Relaxed structures from a DFT study of these cases:
- a layer of atomic O on the Si-terminated tetragonal MoSi2(112) surface; 9.7 O atoms/nm²
- subsurface interstitial O under the Si-terminated tetragonal MoSi2(112) surface
- inward diffusion of O at the Si-terminated tetragonal MoSi2(112) surface
- outward diffusion of O at the Si-terminated tetragonal MoSi2(112) surface
- the transition state for diffusion of O into the Si-terminated tetragonal MoSi2(112) surface

They can include metastable forms, forms that only their symmetry keeps from distorting, and reference structures, such as a clean host or a free molecule. Many lattices were held, and may come from another functional. Learned potentials proposed many of the starting structures, and made any amorphous part.

A slab (20 Mo, 8 O and 48 Si atoms), relaxed in rev-vdW-DF2 with the first 20 atoms held:
76
Lattice="9.0932 0 0 -4.5466 9.0856 0 0 0 24" pbc="T T F"
Si 2.273 3.452 5.5
Si 6.82 3.452 5.5
Si -2.273 7.995 5.5
Si 2.273 7.995 5.5
Si 0 2.289 6.172
Si 4.546 2.289 6.172
Si 0 6.832 6.172
Si 4.546 6.832 6.172
Mo 2.273 1.168 6.82
Mo 6.82 1.168 6.82
Mo -2.273 5.711 6.82
Mo 2.273 5.711 6.82
Si 0 0.047 7.468
Si 4.546 0.047 7.468
Si 0 4.59 7.468
Si 4.546 4.59 7.468
Si 2.273 3.426 8.141
Si 6.82 3.426 8.141
Si -2.273 7.969 8.141
Si 2.273 7.969 8.141
Mo -0.005 2.299 8.787
Mo 4.555 2.3 8.801
Mo -0.013 6.833 8.796
Mo 4.556 6.837 8.788
Si 2.269 1.16 9.401
Si 6.826 1.163 9.38
Si -2.277 5.7 9.418
Si 2.275 5.702 9.391
Si 0.002 0.015 10.111
Si 0.001 4.557 10.111
Si 4.548 4.56 10.112
Si -0.008 9.082 10.09
Mo 2.273 3.426 10.744
Mo 2.255 7.945 10.724
Mo 6.825 3.407 10.835
Mo -2.258 7.96 10.792
Si 0.049 2.32 11.396
Si 4.522 2.299 11.399
Si -0.019 6.847 11.431
Si 4.55 6.849 11.384
Si 6.8 1.058 11.946
Si 2.263 1.137 12.073
Si 2.225 5.718 12.056
Si -2.287 5.666 12.16
Mo -0.012 0.047 12.646
Mo 0.055 4.636 12.735
Mo 4.474 4.609 12.657
Mo 4.554 0.03 12.753
O 7.043 2.694 12.987
Si 2.284 3.428 13.336
Si 2.328 7.958 13.332
Si -2.382 7.993 13.437
Si 4.535 6.802 13.987
Si 4.389 2.137 14.063
Si 0.063 2.199 14.098
Si 6.185 3.607 14.109
Si 0.011 6.803 14.183
Mo 6.825 1.184 14.559
Mo 2.349 5.691 14.617
Mo 2.221 1.124 14.7
Mo -2.362 5.807 14.851
Si 0.255 4.502 15.292
Si 0.272 9.031 15.381
Si 2.235 3.313 15.857
Si 2.187 7.776 15.908
O 3.322 9.043 16.083
Si -2.457 7.999 16.166
O 3.41 0.031 16.341
O 3.511 4.44 16.337
O -1.057 4.462 16.369
Si 5.178 4.632 16.417
Si 0.236 0.769 16.483
Si 7.343 2.85 16.509
O 5.906 3.408 17.281
O -3.541 8.606 17.327
O -0.551 2.014 17.356

A slab (20 Mo, 8 O and 48 Si atoms), relaxed in rev-vdW-DF2 with the first 20 atoms held:
76
Lattice="9.0932 0 0 -4.5466 9.0856 0 0 0 24" pbc="T T F"
Si 2.273 3.452 5.5
Si 6.82 3.452 5.5
Si -2.273 7.995 5.5
Si 2.273 7.995 5.5
Si 0 2.289 6.172
Si 4.546 2.289 6.172
Si 0 6.832 6.172
Si 4.546 6.832 6.172
Mo 2.273 1.168 6.82
Mo 6.82 1.168 6.82
Mo -2.273 5.711 6.82
Mo 2.273 5.711 6.82
Si 0 0.047 7.468
Si 4.546 0.047 7.468
Si 0 4.59 7.468
Si 4.546 4.59 7.468
Si 2.273 3.426 8.141
Si 6.82 3.426 8.141
Si -2.273 7.969 8.141
Si 2.273 7.969 8.141
Mo 0 2.295 8.773
Mo 4.547 2.295 8.788
Mo -0.003 6.835 8.784
Mo 4.548 6.834 8.789
Si 2.274 1.156 9.392
Si 6.821 1.166 9.406
Si -2.277 5.699 9.408
Si 2.276 5.704 9.391
Si 0.002 0.006 10.102
Si 4.549 0.006 10.103
Si -0.007 4.549 10.106
Si 4.553 4.55 10.131
Mo 2.28 3.426 10.72
Mo 2.261 7.969 10.732
Mo 6.813 3.418 10.77
Mo -2.26 7.969 10.751
Si -0.004 2.292 11.368
Si 4.553 2.313 11.418
Si -0.008 6.845 11.394
Si 4.551 6.833 11.426
Si 2.288 1.137 12.021
Si 2.267 5.678 12.028
Si 6.831 1.159 12.095
Si -2.282 5.69 12.089
Mo 0.011 0.009 12.629
Mo -0.028 4.539 12.701
Mo 4.567 0.025 12.784
Mo 4.563 4.54 12.765
Si 2.196 3.4 13.293
Si 2.36 7.958 13.305
Si -2.354 8.037 13.465
Si 6.832 3.442 13.57
Si 0.001 2.18 13.901
Si -0.032 6.8 13.931
Si 4.657 2.24 14.091
Si 4.569 6.67 14.132
Mo 2.167 5.663 14.541
Mo 2.314 1.227 14.585
Mo 6.971 1.037 14.713
Mo -2.201 5.757 14.707
Si 4.808 0.056 15.349
Si 3.495 3.883 15.445
Si 0.023 4.78 15.463
Si 2.419 7.683 15.759
O 3.739 8.704 16.045
O 1.445 1.126 16.275
Si -2.121 7.503 16.365
O 0.048 3.471 16.49
Si 6.057 4.377 16.52
O -0.813 8.562 16.516
Si 7.881 2.404 16.836
O 4.479 3.985 16.795
Si 0.362 0.233 17.074
O -3.264 8.016 17.514
O 6.827 3.429 17.634
O -0.527 1.295 17.95

A slab (20 Mo, 8 O and 48 Si atoms), relaxed in rev-vdW-DF2 with the first 20 atoms held:
76
Lattice="9.0932 0 0 -4.5466 9.0856 0 0 0 24" pbc="T T F"
Si 2.273 3.452 5.5
Si 6.82 3.452 5.5
Si -2.273 7.995 5.5
Si 2.273 7.995 5.5
Si 0 2.289 6.172
Si 4.546 2.289 6.172
Si 0 6.832 6.172
Si 4.546 6.832 6.172
Mo 2.273 1.168 6.82
Mo 6.82 1.168 6.82
Mo -2.273 5.711 6.82
Mo 2.273 5.711 6.82
Si 0 0.047 7.468
Si 4.546 0.047 7.468
Si 0 4.59 7.468
Si 4.546 4.59 7.468
Si 2.273 3.426 8.141
Si 6.82 3.426 8.141
Si -2.273 7.969 8.141
Si 2.273 7.969 8.141
Mo 0.003 2.297 8.767
Mo 4.545 2.297 8.775
Mo 0.002 6.832 8.769
Mo 4.545 6.834 8.772
Si 2.272 1.159 9.409
Si 6.825 1.164 9.402
Si -2.276 5.702 9.411
Si 2.277 5.698 9.402
Si 0.007 0.013 10.104
Si 4.545 0.004 10.089
Si -0.003 4.544 10.113
Si 4.551 4.558 10.132
Mo 6.818 3.415 10.745
Mo -2.258 7.97 10.728
Mo 2.26 7.968 10.711
Mo 2.279 3.416 10.754
Si 0.001 2.3 11.403
Si 4.551 2.299 11.397
Si -0.013 6.84 11.381
Si 4.554 6.837 11.422
Si 2.27 5.671 12.042
Si 2.277 1.139 12.097
Si 6.834 1.167 12.065
Si -2.284 5.691 12.075
Mo 0.011 0.011 12.616
Mo 4.55 0.018 12.724
Mo -0.017 4.543 12.694
Mo 4.557 4.548 12.692
Si 2.35 7.96 13.268
Si 2.263 3.428 13.436
Si -2.399 8.024 13.491
Si 6.825 3.443 13.569
Si -0.039 6.823 13.887
Si 0.068 2.165 13.988
Si 4.638 2.25 13.981
Si 4.536 6.646 14.107
Mo 6.965 1.062 14.63
Mo 2.146 5.706 14.575
Mo -2.224 5.758 14.649
Mo 2.302 1.178 14.732
Si 4.805 0.2 15.248
Si -0.024 4.915 15.438
Si 2.376 7.746 15.732
O 3.656 8.779 15.942
Si 2.966 4.018 16.133
Si -2.198 7.665 16.133
O -0.961 8.843 16.307
O 2.597 2.462 16.363
O -0.016 3.657 16.49
Si 5.934 4.446 16.489
Si 0.524 0.434 16.553
Si -1.194 2.486 16.689
O 4.374 4.289 16.974
O -3.268 8.219 17.294
O 6.697 3.349 17.472
O -0.274 1.433 17.617

A slab (20 Mo, 8 O and 48 Si atoms), relaxed in rev-vdW-DF2 with the first 20 atoms held:
76
Lattice="9.0932 0 0 -4.5466 9.0856 0 0 0 24" pbc="T T F"
Si 2.273 3.452 5.5
Si 6.82 3.452 5.5
Si -2.273 7.995 5.5
Si 2.273 7.995 5.5
Si 0 2.289 6.172
Si 4.546 2.289 6.172
Si 0 6.832 6.172
Si 4.546 6.832 6.172
Mo 2.273 1.168 6.82
Mo 6.82 1.168 6.82
Mo -2.273 5.711 6.82
Mo 2.273 5.711 6.82
Si 0 0.047 7.468
Si 4.546 0.047 7.468
Si 0 4.59 7.468
Si 4.546 4.59 7.468
Si 2.273 3.426 8.141
Si 6.82 3.426 8.141
Si -2.273 7.969 8.141
Si 2.273 7.969 8.141
Mo 0 2.295 8.775
Mo 4.547 2.297 8.786
Mo 0 6.834 8.789
Mo 4.546 6.835 8.778
Si 2.274 1.159 9.4
Si 6.821 1.165 9.398
Si -2.275 5.7 9.41
Si 2.274 5.7 9.401
Si 0.003 0.014 10.098
Si 4.547 0.001 10.091
Si -0.003 4.545 10.109
Si 4.547 4.549 10.125
Mo -2.255 7.962 10.749
Mo 2.261 7.959 10.732
Mo 2.266 3.428 10.751
Mo 6.825 3.434 10.753
Si 0 2.307 11.383
Si 4.547 2.3 11.404
Si -0.009 6.841 11.426
Si 4.556 6.831 11.383
Si 2.282 1.143 12.049
Si 6.812 1.168 12.04
Si -2.289 5.692 12.119
Si 2.261 5.679 12.061
Mo 0.006 0.018 12.611
Mo 4.536 4.558 12.705
Mo 0.007 9.082 12.713
Mo -0.006 4.535 12.807
Si 2.337 7.961 13.303
Si 2.296 3.391 13.408
Si -2.361 8.015 13.436
Si 6.773 3.446 13.46
Si -0.031 2.119 13.988
Si 4.562 2.248 14.026
Si 4.566 6.789 13.956
Si 0.008 6.823 14.094
Mo 6.773 1.12 14.562
Mo 2.354 1.172 14.576
Mo 2.323 5.682 14.615
Mo -2.281 5.785 14.726
Si 4.688 0.071 15.281
Si 0.253 4.612 15.325
O 0.601 1.76 15.702
Si 2.039 7.794 15.765
Si 5.13 4.624 15.967
Si -2.496 8.02 16.11
Si 2.344 3.361 16.183
O 3.488 4.717 16.23
O 3.233 8.941 16.156
O -1.082 4.308 16.299
O 3.368 0.029 16.353
Si 7.133 2.798 16.494
Si -0.15 0.79 16.838
O 5.7 3.488 17.054
O -3.558 8.772 17.264
O 8.068 1.934 17.663

A slab (20 Mo, 8 O and 48 Si atoms), relaxed in rev-vdW-DF2 with the first 20 atoms held:
76
Lattice="9.0932 0 0 -4.5466 9.0856 0 0 0 24" pbc="T T F"
Si 2.273 3.452 5.5
Si 6.82 3.452 5.5
Si -2.273 7.995 5.5
Si 2.273 7.995 5.5
Si 0 2.289 6.172
Si 4.546 2.289 6.172
Si 0 6.832 6.172
Si 4.546 6.832 6.172
Mo 2.273 1.168 6.82
Mo 6.82 1.168 6.82
Mo -2.273 5.711 6.82
Mo 2.273 5.711 6.82
Si 0 0.047 7.468
Si 4.546 0.047 7.468
Si 0 4.59 7.468
Si 4.546 4.59 7.468
Si 2.273 3.426 8.141
Si 6.82 3.426 8.141
Si -2.273 7.969 8.141
Si 2.273 7.969 8.141
Mo 0.001 2.294 8.782
Mo 4.547 2.298 8.793
Mo 0.001 6.834 8.793
Mo 4.545 6.835 8.79
Si 2.272 1.158 9.399
Si 6.822 1.167 9.396
Si -2.276 5.703 9.41
Si 2.275 5.7 9.397
Si 0.002 0.015 10.106
Si 4.546 0.001 10.091
Si -0.002 4.543 10.092
Si 4.549 4.548 10.125
Mo 2.257 7.961 10.737
Mo 2.272 3.422 10.751
Mo 6.823 3.431 10.759
Mo -2.251 7.96 10.758
Si -0.002 2.312 11.412
Si 4.544 2.291 11.412
Si -0.01 6.842 11.423
Si 4.556 6.835 11.391
Si 6.824 1.163 12.036
Si 2.271 5.681 12.045
Si 2.261 1.132 12.054
Si -2.286 5.689 12.126
Mo 0.007 0.021 12.619
Mo 4.538 0.009 12.744
Mo 4.536 4.543 12.724
Mo 0.011 4.567 12.755
Si 2.312 3.403 13.339
Si 2.328 7.947 13.277
Si 6.785 3.431 13.429
Si -2.361 7.979 13.418
Si 4.568 6.765 13.977
Si 0.04 2.173 14.061
Si 4.587 2.227 14.08
Si 0.007 6.781 14.136
Mo 6.868 1.105 14.57
Mo 2.316 5.697 14.611
Mo 2.298 1.106 14.671
Mo -2.329 5.739 14.725
Si 0.232 4.431 15.223
Si 0.26 9.044 15.264
Si 2.449 7.872 15.728
Si 2.171 3.292 15.884
Si 5.09 4.419 15.99
O 3.566 9.077 16.042
Si -2.478 7.934 16.131
O -1.116 4.386 16.24
O 3.42 4.363 16.336
O -1.083 8.977 16.274
Si 7.289 2.776 16.442
Si 0.398 0.907 16.693
O 1.834 1.974 16.86
O 5.807 3.34 17.052
O -0.663 2.016 17.427
O -3.451 8.608 17.359

A slab (20 Mo, 8 O and 48 Si atoms), relaxed in rev-vdW-DF2 with the first 20 atoms held:
76
Lattice="9.0932 0 0 -4.5466 9.0856 0 0 0 24" pbc="T T F"
Si 2.273 3.452 5.5
Si 6.82 3.452 5.5
Si -2.273 7.995 5.5
Si 2.273 7.995 5.5
Si 0 2.289 6.172
Si 4.546 2.289 6.172
Si 0 6.832 6.172
Si 4.546 6.832 6.172
Mo 2.273 1.168 6.82
Mo 6.82 1.168 6.82
Mo -2.273 5.711 6.82
Mo 2.273 5.711 6.82
Si 0 0.047 7.468
Si 4.546 0.047 7.468
Si 0 4.59 7.468
Si 4.546 4.59 7.468
Si 2.273 3.426 8.141
Si 6.82 3.426 8.141
Si -2.273 7.969 8.141
Si 2.273 7.969 8.141
Mo -0.006 2.304 8.774
Mo 4.551 2.304 8.781
Mo 0.017 6.827 8.786
Mo 4.53 6.828 8.781
Si 2.267 1.164 9.403
Si 6.823 1.168 9.407
Si -2.271 5.698 9.382
Si 2.276 5.696 9.406
Si 0.003 0.018 10.108
Si 4.541 0.005 10.097
Si 0.005 4.543 10.104
Si 4.547 4.548 10.126
Mo -2.269 7.974 10.63
Mo 2.269 3.408 10.779
Mo 6.827 3.426 10.76
Mo 2.26 7.951 10.75
Si -0.005 2.31 11.426
Si 4.534 2.271 11.41
Si -0.021 6.846 11.424
Si 4.587 6.841 11.408
Si -2.285 5.715 11.978
Si 2.27 1.042 12.097
Si 6.774 1.167 12.066
Si 2.26 5.668 12.067
Mo 9.041 0.039 12.648
Mo 4.566 0.032 12.724
Mo 4.556 4.532 12.712
Mo 0.002 4.542 12.803
O -2.047 6.887 13.348
Si 2.286 7.933 13.307
Si 2.312 3.358 13.37
Si 6.759 3.451 13.454
Si -0.035 2.2 14.071
Si 4.567 2.203 14.091
Si 4.397 6.582 14.065
Si -2.958 8.081 14.083
Si 0.046 6.714 14.276
Mo 6.819 1.086 14.608
Mo 2.292 5.616 14.649
Mo 2.226 1.154 14.763
Mo -2.348 5.686 15.023
Si 0.193 4.432 15.335
Si 0.165 9.003 15.29
Si 2.225 7.78 15.793
Si 2.154 3.276 15.937
O 3.431 8.92 16.102
Si 5.09 4.404 16.269
O -1.169 4.313 16.353
O 3.407 4.406 16.389
O -1.106 9.084 16.43
Si 7.26 2.678 16.53
Si -2.322 7.831 16.478
Si 0.276 0.73 16.568
O 5.795 3.242 17.238
O -0.598 1.925 17.426
O -3.474 8.6 17.442

A slab (20 Mo, 8 O and 48 Si atoms), relaxed in rev-vdW-DF2 with the first 20 atoms held:
76
Lattice="9.0932 0 0 -4.5466 9.0856 0 0 0 24" pbc="T T F"
Si 2.273 3.452 5.5
Si 6.82 3.452 5.5
Si -2.273 7.995 5.5
Si 2.273 7.995 5.5
Si 0 2.289 6.172
Si 4.546 2.289 6.172
Si 0 6.832 6.172
Si 4.546 6.832 6.172
Mo 2.273 1.168 6.82
Mo 6.82 1.168 6.82
Mo -2.273 5.711 6.82
Mo 2.273 5.711 6.82
Si 0 0.047 7.468
Si 4.546 0.047 7.468
Si 0 4.59 7.468
Si 4.546 4.59 7.468
Si 2.273 3.426 8.141
Si 6.82 3.426 8.141
Si -2.273 7.969 8.141
Si 2.273 7.969 8.141
Mo -0.003 2.303 8.759
Mo 4.55 2.305 8.766
Mo 0.011 6.829 8.758
Mo 4.538 6.828 8.783
Si 2.272 1.161 9.412
Si 6.823 1.171 9.41
Si -2.281 5.695 9.397
Si 2.282 5.704 9.409
Si 0.005 0 10.103
Si 4.543 0.014 10.09
Si -0.001 4.544 10.075
Si 4.549 4.567 10.15
Mo -2.264 7.967 10.65
Mo 2.266 7.961 10.725
Mo 2.284 3.406 10.754
Mo 6.812 3.425 10.771
Si 0.001 2.273 11.386
Si 4.533 2.291 11.411
Si -0.035 6.845 11.351
Si 4.602 6.845 11.518
Si 2.283 1.015 12.115
Si 6.8 1.177 12.086
Si -2.282 5.724 12.062
Si 2.265 5.686 12.064
Mo 9.056 0.055 12.63
Mo 0.025 4.493 12.645
Mo 4.601 0.036 12.702
Mo 4.521 4.513 12.745
Si 2.222 3.361 13.314
Si 2.346 7.946 13.295
Si 6.766 3.492 13.529
O -1.975 6.733 13.673
Si -0.136 6.835 13.806
Si -0.014 2.188 14.008
Si 4.571 2.231 14.091
Si -3.155 7.924 14.255
Mo 2.009 5.652 14.634
Si 4.328 6.149 14.625
Mo 6.853 1.054 14.657
Mo 2.211 1.159 14.76
Si -0.145 4.68 15.144
Si 4.694 0.031 15.224
Mo -2.608 5.575 15.453
Si 2.571 3.477 15.85
Si 2.369 7.758 15.765
O 3.596 8.867 16.061
O -1.091 4.128 16.408
O -1.051 8.97 16.406
Si 0.437 0.686 16.608
Si 7.396 2.516 16.699
Si -2.247 7.718 16.693
Si 5.228 4.168 17.005
O 3.667 3.634 17.12
O -0.417 1.805 17.513
O -3.35 8.622 17.57
O 6.141 2.969 17.716

A slab (20 Mo, 8 O and 48 Si atoms), relaxed in rev-vdW-DF2 with the first 20 atoms held:
76
Lattice="9.0932 0 0 -4.5466 9.0856 0 0 0 24" pbc="T T F"
Si 2.273 3.452 5.5
Si 6.82 3.452 5.5
Si -2.273 7.995 5.5
Si 2.273 7.995 5.5
Si 0 2.289 6.172
Si 4.546 2.289 6.172
Si 0 6.832 6.172
Si 4.546 6.832 6.172
Mo 2.273 1.168 6.82
Mo 6.82 1.168 6.82
Mo -2.273 5.711 6.82
Mo 2.273 5.711 6.82
Si 0 0.047 7.468
Si 4.546 0.047 7.468
Si 0 4.59 7.468
Si 4.546 4.59 7.468
Si 2.273 3.426 8.141
Si 6.82 3.426 8.141
Si -2.273 7.969 8.141
Si 2.273 7.969 8.141
Mo -0.001 2.291 8.793
Mo 4.533 2.29 8.805
Mo -0.005 6.835 8.788
Mo 4.561 6.845 8.817
Si 2.261 1.165 9.409
Si 6.824 1.165 9.394
Si -2.277 5.704 9.418
Si 2.277 5.697 9.397
Si 0.001 0.021 10.12
Si 4.559 0.003 10.084
Si -0.017 4.521 10.086
Si 4.533 4.552 10.132
Mo 2.256 7.962 10.75
Mo 2.243 3.423 10.774
Mo 6.806 3.419 10.753
Mo -2.248 7.967 10.816
Si 0.078 6.76 11.331
Si -0.032 2.335 11.436
Si 4.521 2.282 11.406
Si 4.561 6.838 11.425
Si 6.812 1.175 12.041
Si 2.187 1.188 12.118
Si -2.3 5.593 12.118
Si 2.263 5.668 12.075
Mo 4.468 0.032 12.715
Mo 9.045 0.042 12.652
Mo 4.514 4.524 12.702
Mo -0.025 4.591 12.788
O -1.642 7.753 12.81
Si 2.26 7.934 13.31
Si 2.29 3.393 13.397
Si 6.71 3.426 13.487
Si 4.438 6.637 14.011
Si -2.821 8.008 13.989
Si -0.051 2.213 14.074
Si 4.52 2.192 14.063
Si 0.008 6.683 14.368
Mo 6.773 1.098 14.559
Mo 2.291 5.64 14.633
Mo 2.19 1.168 14.751
Mo -2.411 5.694 14.874
Si 0.169 8.983 15.316
Si 0.214 4.434 15.366
Si 2.192 7.774 15.818
Si 2.138 3.272 15.984
O 3.373 8.955 16.068
Si 5.073 4.479 16.208
O -1.183 4.325 16.312
O 3.393 4.45 16.34
O 3.401 0.012 16.411
Si -2.388 7.874 16.397
Si 0.226 0.752 16.536
Si 7.227 2.716 16.483
O 5.755 3.293 17.16
O -0.653 1.945 17.391
O -3.533 8.606 17.401

A slab (20 Mo, 8 O and 48 Si atoms), relaxed in rev-vdW-DF2 with the first 20 atoms held:
76
Lattice="9.0932 0 0 -4.5466 9.0856 0 0 0 24" pbc="T T F"
Si 2.273 3.452 5.5
Si 6.82 3.452 5.5
Si -2.273 7.995 5.5
Si 2.273 7.995 5.5
Si 0 2.289 6.172
Si 4.546 2.289 6.172
Si 0 6.832 6.172
Si 4.546 6.832 6.172
Mo 2.273 1.168 6.82
Mo 6.82 1.168 6.82
Mo -2.273 5.711 6.82
Mo 2.273 5.711 6.82
Si 0 0.047 7.468
Si 4.546 0.047 7.468
Si 0 4.59 7.468
Si 4.546 4.59 7.468
Si 2.273 3.426 8.141
Si 6.82 3.426 8.141
Si -2.273 7.969 8.141
Si 2.273 7.969 8.141
Mo 0.003 2.289 8.773
Mo 4.545 2.292 8.778
Mo 0.002 6.841 8.763
Mo 4.544 6.836 8.784
Si 2.273 1.157 9.409
Si 6.823 1.164 9.401
Si -2.273 5.702 9.411
Si 2.274 5.697 9.403
Si 0.004 0.013 10.106
Si -0.003 4.537 10.093
Si 4.552 4.548 10.12
Si -0.001 9.077 10.11
Mo 2.273 3.423 10.742
Mo 6.826 3.428 10.737
Mo 2.257 7.952 10.743
Mo -2.254 7.956 10.759
Si 0.001 2.307 11.421
Si 4.547 2.303 11.392
Si -0.011 6.771 11.382
Si 4.561 6.819 11.392
Si 6.81 1.177 12.044
Si 2.287 1.127 12.077
Si -2.289 5.676 12.142
Si 2.259 5.673 12.079
Mo 0.01 0.014 12.617
Mo 4.559 0.1 12.698
Mo 0.003 4.462 12.744
Mo 4.545 4.552 12.701
O -0.091 7.119 13.123
Si 2.321 3.38 13.336
Si 2.432 7.941 13.297
Si 6.761 3.433 13.449
Si -2.457 7.968 13.481
Si 0.008 2.167 14.014
Si 4.571 2.209 14.047
Si 4.576 6.727 14.012
Mo 6.845 1.087 14.579
Mo 2.241 1.099 14.703
Mo 2.4 5.652 14.655
Mo -2.309 5.727 14.801
Si 0.094 6.752 14.775
Si 0.25 4.405 15.259
Si 0.222 9.052 15.359
Si 2.229 3.258 15.848
Si 2.304 7.827 15.76
Si 5.162 4.436 16.096
O 3.49 8.974 16.053
Si -2.417 7.919 16.208
O -1.101 4.319 16.28
O 3.479 4.409 16.295
O 3.4 0.04 16.376
Si 0.339 0.743 16.528
Si 7.332 2.713 16.464
O 5.842 3.289 17.099
O -0.526 1.962 17.363
O -3.465 8.575 17.383

A slab (20 Mo, 8 O and 48 Si atoms), relaxed in rev-vdW-DF2 with the first 20 atoms held:
76
Lattice="9.0932 0 0 -4.5466 9.0856 0 0 0 24" pbc="T T F"
Si 2.273 3.452 5.5
Si 6.82 3.452 5.5
Si -2.273 7.995 5.5
Si 2.273 7.995 5.5
Si 0 2.289 6.172
Si 4.546 2.289 6.172
Si 0 6.832 6.172
Si 4.546 6.832 6.172
Mo 2.273 1.168 6.82
Mo 6.82 1.168 6.82
Mo -2.273 5.711 6.82
Mo 2.273 5.711 6.82
Si 0 0.047 7.468
Si 4.546 0.047 7.468
Si 0 4.59 7.468
Si 4.546 4.59 7.468
Si 2.273 3.426 8.141
Si 6.82 3.426 8.141
Si -2.273 7.969 8.141
Si 2.273 7.969 8.141
Mo 0.003 2.294 8.771
Mo 4.544 2.298 8.776
Mo 0.001 6.838 8.784
Mo 4.545 6.834 8.776
Si 2.272 1.157 9.408
Si 6.822 1.164 9.397
Si -2.274 5.702 9.409
Si 2.273 5.699 9.397
Si 0.003 0.016 10.106
Si -0.003 4.549 10.094
Si 4.55 4.551 10.115
Si -0.003 9.085 10.099
Mo 2.274 3.419 10.739
Mo 6.821 3.429 10.737
Mo 2.256 7.959 10.727
Mo -2.255 7.958 10.751
Si -0.008 2.312 11.411
Si 4.549 2.289 11.403
Si 4.553 6.835 11.387
Si -0.012 6.85 11.451
Si 6.81 1.17 12.036
Si 2.27 5.686 12.041
Si 2.268 1.132 12.091
Si -2.291 5.684 12.11
Mo -0.003 0.029 12.616
Mo 4.558 0.027 12.729
Mo 0 4.528 12.74
Mo 4.543 4.544 12.682
Si 2.327 3.401 13.331
Si 2.359 7.964 13.34
Si 6.756 3.453 13.455
Si -2.43 7.994 13.458
Si 0.017 2.19 14.028
Si 4.554 6.76 13.974
Si 4.569 2.204 14.059
Si 0.062 6.629 14.142
Mo 6.852 1.143 14.572
Mo 2.343 5.688 14.58
Mo 2.243 1.161 14.709
Mo -2.314 5.739 14.719
O -0.121 8.194 14.716
Si 0.267 4.503 15.302
Si 2.235 3.319 15.83
Si 4.998 0.174 15.915
Si 2.316 7.785 16.006
O 3.497 9.007 15.991
Si 5.148 4.509 16.085
O -1.118 4.395 16.254
O 3.467 4.474 16.289
Si -2.348 8.035 16.259
Si 7.324 2.774 16.443
Si 0.327 0.783 16.512
O 3.432 0.201 16.583
O 5.84 3.364 17.088
O -0.548 2.009 17.344
O -3.493 8.619 17.384
